Computed values

amorphous In-Ga oxide (In:Ga = 1:2), Ga atom (bonded to 4 O; 3.56 Å from the defect) at interstitial H (charge -1; as a hydroxyl; nearest metals Ga at 2.4 Å, Ga at 2.5 Å, Ga at 2.7 Å, Ga at 2.8 Å and In at 3.2 Å); r2SCAN (remark: not checked against measurements; a learned potential made the glass; it may ionize in a larger cell; metals trap two of the electrons, and in HSE06 such forms are almost never as stable as charge +1; without the cell's charged background, about 0.2 eV higher per unit of positive charge; with the core hole its sign may differ); initial-state Ga 1s core-level binding energy shift relative to the Ga average in the defect-free film -0.21 eV; Ga 1s binding energy shift without final-state effects, relative to the same atom in the absence of the defect 0.07 eV
MoOCl4* → MoCl4* + O* on Mo(110) precovered with 10.7 CO/nm², supercell area of 1.12 nm²; optB88-vdW//rev-vdW-DF2 (remark: the same calculation in rev-vdW-DF2 missed its lab check on clean surfaces' barriers; a pose with a barely broken bond is lower; an adsorbed state may be short-lived; it may split as it lands; the layer rearranges into a higher form than its reference, and a lower one may exist; only an estimate, as no saddle converged); E_a from the adsorbed reactant 0.28 eV
a-In-Ga-O (cation ratio In:Ga = 1:1), In atom (bonded to 5 O; 3.43 Å from the defect) at an O vacancy (charge +2; the missing O was bonded to 1 In and 2 Ga; nearest metals Ga at 1.9 Å, Ga at 2.1 Å, In at 2.4 Å, In at 3.4 Å and In at 3.6 Å); r2SCAN (remark: such values missed their lab check, which had only other elements; a learned potential made the glass); nuclear quadrupole interaction constant C_Q(¹¹⁵In) -179 MHz; electric-field-gradient (EFG) asymmetry η 0.81
NH2/NH-terminated β-Si3N4(0001) (6.0 NH2 nm⁻², 6.0 NH nm⁻²), band of the wag of CH2 bonded to two C (one mode per cell) at the reacting site after the step N-H* + Si(nPr)(OMe)3 → N-Si(nPr)(OMe)2* + MeOH, 1.5 nm² surface cell; PBEsol (remark: such values missed their lab check in r2SCAN+rVV10; the product may have lower forms); wave number (harmonic) 1300 cm-1
IrAl3 (space group P6_3/mmc), cleavage along the (0001) plane, Na3As type structure, separation across a 1.24 Å gap, Al/Al terminations; r2SCAN (remark: r2SCAN probably overstates the clean faces' magnetism); energy per unit area to pull the two half-crystals rigidly apart by 0.15 Å 0.112 J/m²; energy per unit area to pull the two half-crystals rigidly apart by 0.3 Å 0.371 J/m²; energy per unit area to pull the two half-crystals rigidly apart by 0.45 Å 0.703 J/m²; energy per unit area to pull the two half-crystals rigidly apart by 0.56 Å 0.966 J/m²; energy per unit area to pull the two half-crystals rigidly apart by 0.6 Å 1.063 J/m²; energy per unit area to pull the two half-crystals rigidly apart by 0.8 Å 1.528 J/m²
gas-phase dissociative ionization e⁻ + ScCl2(OSiMe3) → ScCl2 + OSiMe3⁺ (rearranged) + 2 e⁻; ωB97M-V//ωB97X-D3(BJ) (remark: not checked against measurements; unsure, as CCSD(T) disagrees); thermochemical onset at 0 K 11.70 eV
substrate-free (0001) slab of 4 cation planes cut from hexagonal La2O3 (space group P-3m1), Miller-indexed on a 3.9 × 3.9 × 6.1 Å cell, 2×2 surface supercell, 1 × (1 O → 2 Cl) on each face per 53 Å² cell; r²SCAN+rVV10 (remark: not checked against measurements; the film left that phase as it relaxed, and what it became depends on the search); cation layer 1–2 spacing change vs. bulk (layer 1 at surface, avg. of both sides) -1.2 %; cation layer 2–3 spacing change vs. bulk (layer 1 at surface, avg. of both sides) 5.0 %
atomic I adsorbed on Ni/Si-terminated NiSi(111) precovered with 6.0 I per nm², 1.16 nm² cell; rev-vdW-DF2 (remark: the surface itself rearranges; the layer rearranges into a higher form than its reference, and a lower one may exist); Bader charge on the adsorbate (net) -0.28 e; ΔWF on adsorption 0.01 eV; maximum harmonic vibrational wavenumber of the adsorbate 120 cm-1